First-principles data

monoclinic Ge₄SSeTe₂(010) surface (Cm, no. 8), 8.0 Å film / DFT (PBE) (remark: doubtful: it includes the strain energy of another functional's geometry) / surface energy 0.14 J/m2
rhombohedral InGa₂Al₂Sb₅(11-20) surface (R3m, no. 160), 4.4 Å film / DFT (PBE) (remark: doubtful: it includes the strain energy of another functional's geometry) / surface energy 0.36 J/m2